DFT results

Calculations on Mn5W [C2/m] with AM05 yield a density of states within about 0.2 eV of the Fermi level of 1.384 states/eV per atom, a spin polarisation near the Fermi level of 40.01 % and a largest spin moment on one atom of 1.698 μB.
With r2SCAN+rVV10, we obtain for Ti2MoAl5 [Pmm2] a density of states within about 0.2 eV of the Fermi level of 0.533 states/eV per atom.
Calculations on NiAs-type TiSe [P63/mmc] (under biaxial strain of -1% in the (11-20) plane) with HISS yield a density of states within about 0.2 eV of the Fermi level of 0.265 states/eV per atom, a mean Fermi velocity of 3.358 10⁵ m/s and a mean in-plane stress, positive in tension of -1.052 GPa.
With SCAN, we obtain for RuCuIr2 [Fm-3m] a density of states within about 0.2 eV of the Fermi level of 1.462 states/eV per atom, a mean Fermi velocity of 2.144 10⁵ m/s and a largest spin moment on one atom of 0.000 μB.
With HSE, we obtain for α-Sn a density of states within about 0.2 eV of the Fermi level of 0.010 states/eV per atom.
With r²SCAN, we obtain for Nb4Rh [R-3m] a density of states within about 0.2 eV of the Fermi level of 0.800 states/eV per atom, a Drude plasma energy (mean over directions) of 5.007 eV, a Drude plasma energy (in the basal plane) of 4.883 eV, a resistivity times mean free path, ρλ (mean over directions) of 9.915 10⁻¹⁶ Ω m², a resistivity times mean free path, ρλ (in the basal plane) of 10.15 10⁻¹⁶ Ω m² and a resistivity times mean free path, ρλ (along c) of 9.479 10⁻¹⁶ Ω m².
With GGA-PBEsol, we obtain for ZnPb2Se3 [P-3m1] a density of states within about 0.2 eV of the Fermi level of 0.027 states/eV per atom, a shear modulus (Hill average) of 15.63 GPa, a Young's modulus (Hill average) of 43.18 GPa, an elastic constant C11 of 73.60 GPa, an elastic constant C12 of 55.72 GPa and an elastic constant C13 of 49.39 GPa.
Calculations on BaPt2Zn2 [I4/mmm] with HSE yield a density of states within about 0.2 eV of the Fermi level of 0.267 states/eV per atom.
With r²SCAN, we obtain for BaSr2Ga [P4mm] a density of states within about 0.2 eV of the Fermi level of 0.750 states/eV per atom, a mean Fermi velocity of 3.287 10⁵ m/s, a Drude plasma energy (mean over directions) of 2.616 eV, a Drude plasma energy (in the basal plane) of 2.759 eV, a Drude plasma energy (along c) of 2.303 eV and a resistivity times mean free path, ρλ (mean over directions) of 31.79 10⁻¹⁶ Ω m².
Calculations on NbHfS4 [P-6m2] with DFT-LDA yield a density of states within about 0.2 eV of the Fermi level of 0.559 states/eV per atom, a shear modulus (Hill average) of 22.68 GPa, a Young's modulus (Hill average) of 60.29 GPa, an elastic constant C11 of 177.3 GPa, an elastic constant C12 of 65.64 GPa and an elastic constant C13 of 19.45 GPa.
With r²SCAN, we obtain for Zr2As [I4/mmm] (+1% uniaxial strain along [001]) a density of states within about 0.2 eV of the Fermi level of 0.562 states/eV per atom, an energy relative to the unstrained cell of 1.236 meV/atom and a uniaxial stress, positive in tension of 1.946 GPa.
Calculations on Hf2WSn3 [R-3m] with r²SCAN yield a density of states within about 0.2 eV of the Fermi level of 0.872 states/eV per atom.
With GGA-PBEsol, we obtain for MgYAu4 [F-43m] a density of states within about 0.2 eV of the Fermi level of 0.565 states/eV per atom, a shear modulus (Hill average) of 30.50 GPa, a Young's modulus (Hill average) of 84.49 GPa, an elastic constant C11 of 147.9 GPa, an elastic constant C12 of 110.0 GPa and an elastic constant C44 of 42.01 GPa.
With PBEsol+SOC, we obtain for NaCl-type CdSe (ε_biax = +2.4% in the (110) plane, all other strains zero) a density of states within about 0.2 eV of the Fermi level of 0.335 states/eV per atom and a mean Fermi velocity of 3.739 10⁵ m/s.
Calculations on NiAu4Ag [P4/mmm] with GGA-PBEsol yield a density of states within about 0.2 eV of the Fermi level of 0.463 states/eV per atom, a shear modulus (Hill average) of 34.33 GPa, a Young's modulus (Hill average) of 96.46 GPa, an elastic constant C11 of 203.9 GPa, an elastic constant C12 of 143.8 GPa and an elastic constant C13 of 159.7 GPa.
With WC+SOC, we obtain for FeIn [Pm-3m] a density of states within about 0.2 eV of the Fermi level of 1.335 states/eV per atom, a mean Fermi velocity of 2.683 10⁵ m/s and a largest spin moment on one atom of 2.215 μB.
Calculations on Rh2ZnGe [P4/mmm] with r2SCAN+D3(BJ) yield a density of states within about 0.2 eV of the Fermi level of 0.356 states/eV per atom and a mean Fermi velocity of 4.839 10⁵ m/s.
With MN15-L, we obtain for Sc2ZrN3 [Immm] (-1.5% uniaxial strain along [010]) a density of states within about 0.2 eV of the Fermi level of 0.174 states/eV per atom.
Calculations on MgIrGa [I4mm] with optB88-vdW yield a density of states within about 0.2 eV of the Fermi level of 0.398 states/eV per atom and a mean Fermi velocity of 3.496 10⁵ m/s.
Calculations on L21 MnFe2Ga [Fm-3m] with GGA-PBEsol (remark: not the ground state) yield a density of states within about 0.2 eV of the Fermi level of 0.419 states/eV per atom, a mean Fermi velocity of 1.660 10⁵ m/s, a spin polarisation near the Fermi level of 75.43 % and a largest spin moment on one atom of 2.321 μB.
Calculations on LaPd2Pt2Ag [Imm2] with GGA-PBEsol yield a density of states within about 0.2 eV of the Fermi level of 0.748 states/eV per atom, a shear modulus (Hill average) of 60.47 GPa, a Young's modulus (Hill average) of 161.0 GPa, a Poisson's ratio (Hill average) of 0.331, a longitudinal speed of sound in a polycrystal of 4.276 km/s and a transverse speed of sound in a polycrystal of 2.147 km/s.
With optB86b-vdW, we obtain for Ni2Te [Cmcm] a density of states within about 0.2 eV of the Fermi level of 1.114 states/eV per atom.
With HSE, we obtain for NbVRu2 [P4/mmm] a density of states within about 0.2 eV of the Fermi level of 1.109 states/eV per atom and a mean Fermi velocity of 4.291 10⁵ m/s.
With LDA (VWN), we obtain for Y3C [R-3c] (on the lattice of Y3O) a density of states within about 0.2 eV of the Fermi level of 1.346 states/eV per atom.